Computed values

- double perovskite Ba2CaTeO6, vacancy on the Ca sublattice: r2SCAN with HSE06 band edges spectral width of the emission at T = 300 K (e⁻ capture, initial q = -1) 0.71 eV
- Sr2Zn4Ga3Sn (P-4m2), (100) surface, SrZn2Ga2-terminated, with SrZn2GaSn beneath: r²SCAN work function φ 3.75 eV
- AlN, Hf interstitial migration, wurtzite, +4 charge state: RPA+ on r2SCAN's orbitals (remark: In r2SCAN a form with the displaced host atom further from the guest, or the host further rearranged, lies up to 0.6 eV below the lowest compact form; this method missed its lab check) barrier height for (0 0 1) in-plane migration 1.78 eV
- La0.5Y0.5ScO3 (Pnma), random alloy: HSE06 E_c(k ≈ (0.05, 0.04, 0.25)) − E_VBM 6.07 eV, E_c(k) − E_VBM at zone-boundary k = (0.5, 0, 0.5) 6.42 eV
- Hf2Ti2C3 (C2/m), (001) surface, ending in Ti over C: r²SCAN surface energy 2.27 J/m^2
- Ba2ZnBi2 (Ibam), Zn on Ba's site, in the growth that favours it most: r2SCAN+rVV10 with HSE06 band edges (remark: further charges may be stable) defect formation energy at the valence band maximum (q = 0) 1.52 eV, defect formation energy at the valence band maximum (q = -2) 1.90 eV
- Ru2TiGe (Fm-3m), (111) surface, terminated by half a layer of Ti, with Ru beneath: r²SCAN work function φ 3.33 eV
- ZnTe, C interstitial migration, zinc-blende, neutral: RPA+ on HSE06's orbitals (remark: this method missed its lab check) energy barrier for migration in three dimensions 0.90 eV
- ZrSiO4, neutral O vacancy, zircon-type, charge 0: RPA+ on HSE06's orbitals (remark: this method missed its lab check) formation energy with respect to 1/2 O2 in the gas phase 6.16 eV
- beta-Ga2O3 (C2/m), In on Ga's site next to Ti on Ga's site: HSE06 M_tot (q = +1) 0 μB, M_tot (q = 0) 1 μB
- TbPO4 (I4_1/amd), S-for-O substitution: r2SCAN with HSE06 band edges (remark: further charges may be stable) E_ZPL (electron capture, initial charge +2) 6.34 eV, E_rel (e⁻ capture at q = +2) 2.96 eV, avg. phonon energy (e⁻ capture at q = +2) 67 meV, Huang–Rhys factor S (lower bound, electron capture, q = +2) 44.2, configuration-coordinate crossing-point barrier for electron capture by the +2 charge state 0.97 eV, emission peak energy for radiative electron capture in charge state +2 3.38 eV
- LaCuxAl1−xO3 (x = 0.625) (R-3c), random mixed crystal: r²SCAN (remark: The cell didn't keep the structure that is given, since the atoms of one kind of site moved 0.09 Å together, so its values are those of a distorted form) average Cu–O bond length 1.95 Å, average Al–O bond length 1.91 Å